La₂PdCuO₆, (11-20) film, about 8 Å thick
functional: PBEsol
magnetization M: 0.0 μ_B/atom